| crystal | case | functional | remark | result |
|---|---|---|---|---|
| the reaction RuCp2* → Ru(cyclo[CCHCHCHCH])(Cp)* + H* on Ru(0001) | - | optB88-vdW//rev-vdW-DF2 | this method puts whole depositions too far uphill | reaction energy E_rxn, non-interacting separate adsorbates -2.38 eV |
| clean Mo(110) surface | reaction Ru(EtCp)(NC4H4) → Ru(EtCp)* + NC4H4* (Ru(EtCp)(NC4H4) = (ethylcyclopentadienyl)(pyrrolyl)ruthenium), lateral cell area: 1.12 nm² | optB88-vdW//r2SCAN+rVV10 | not checked against measurements | ΔE_rxn (separated reactants → adsorbed products, surface annealed) -4.29 eV |